{"compound": "Co-Sn compound CoSn2", "space_group": "Fm-3m, cubic", "method": "r2SCAN", "D(E) averaged from about 0.4 eV below to about 0.4 eV above EF [states/eV per atom]": 0.612}
{"compound": "Ti-Co-Ir-Al compound Ti4CoIrAl4", "space_group": "P-1, triclinic", "method": "PBEsol+SOC", "D(E) averaged from about 0.4 eV below to about 0.4 eV above EF [states/eV per atom]": 0.846, "largest on-site spin moment [Bohr magnetons]": 0.541, "highest atom-resolved orbital moment mL in absolute value [Bohr magnetons]": 0.028}
{"compound": "Mn-Ni compound MnNi", "space_group": "P4/mmm, tetragonal", "system": "fixed MnCu cell", "method": "LDA+SOC", "D(E) averaged from about 0.4 eV below to about 0.4 eV above EF [states/eV per atom]": 1.256, "largest on-site spin moment [Bohr magnetons]": 3.083, "highest atom-resolved orbital moment mL in absolute value [Bohr magnetons]": 0.017}
{"compound": "Ba3GaO (barium gallium oxide)", "space_group": "Pm-3m, cubic", "method": "PBEsol", "D(E) averaged from about 0.4 eV below to about 0.4 eV above EF [states/eV per atom]": 0.807, "maximum phonon frequency at Γ (simulation cell) [cm^-1]": 289.2}